Al3As2Sb (Imm2), As_Al^{×} (next to 2 As and 2 Sb), 30-atom supercell / LAK / computed widest gap near the Fermi level: 0.668 eV / computed gap between filled and empty levels: 0.554 eV
Ge2NI (Pmn21) / rev-vdW-DF2 / lowest optical phonon at the zone centre (negative if imaginary): -37.91 cm⁻¹
γ-InSe, sheet, N = 2 layers / PBE+D3(BJ) / cleavage energy: 0.32 J/m2
PtNiGeSi (Pmn21), (100) facet, 7.0 Å thick / DFT-PBEsol / surface energy: 1.65 J/m2
2H-WSSe (P63mc), sheet, 2 layers / PBE+D3(BJ) (remark: doubtful) / ionization energy: 5.68 eV
HfZr2Se6 (P-3m1), V_Hf^{×}, 36-atom supercell / DFT (LDA) (remark: doubtful) / net spin moment of the cell: 0.008 μB
ZrTi3O8 (Cmmm) / DFT (LDA) / lattice constant a: 6.494 Å / lattice constant b: 6.549 Å / lattice constant c: 6.003 Å / density: 4.720 g/cm³ / mean distance to the nearest neighbour: 1.945 Å / shortest distance between two atoms: 1.918 Å
Ta2CN (Imm2), (100) surface, 7.4 Å film / PW91 / density of states within about 0.2 eV of the Fermi level: 0.563 states/eV per atom
CuPt-ordered InGaP2 (R3m), (11-20) facet, 10.0 Å thick / DFT (LDA) / computed smallest direct gap: 1.186 eV; vs experimental value: bulk Ga0.5In0.5P (CuPt-ordered, R3m): band gap 1.85 eV (298 K, ordered alloy, smallest gap observed)
TiSn2Se6 (P-3m1) / PBE+D3(BJ) / lattice constant a: 3.743 Å / lattice constant c: 17.88 Å
IrBi2 (P21/c), (010) facet, 3.4 Å thick / PET-OMat-S (machine-learned potential) / surface energy: 0.64 J/m2
beta-Si3N4, (0001) facet, 7.3 Å thick / PBE+D3(BJ) / electron affinity: 4.05 eV; vs experimental value: Si3N4 (amorphous): electron affinity 2.1 eV
TiCuAl3 (P3m1), (11-20) facet, 6.2 Å thick / DFT-PBE (remark: doubtful: it includes the strain energy of another functional's geometry) / surface energy: 1.28 J/m2
AlN (F-43m), (110) facet, 10.9 Å thick / RPBE / ionization energy: 5.48 eV; vs experimental value: AlN (P63mc): ionisation energy 9.5 eV (air-exposed epitaxial film, unchanged after sputter and anneal, synchrotron ARUPS)
ZrNbC2 (R-3m), Sc substituting for Zr, 14.3% Sc / DFT (r2SCAN) / density of states within about 0.4 eV of the Fermi level: 0.285 states/eV per atom
PtPd2 (P-3m1), Co substituting for Pd (next to 12 Pd), 1 in 16 / DFT-PBE / lattice constant a: 2.776 Å / lattice constant c: 13.71 Å / mean distance from the doped site to its 12 nearest neighbours: 2.752 Å / change in volume per atom: -0.800 %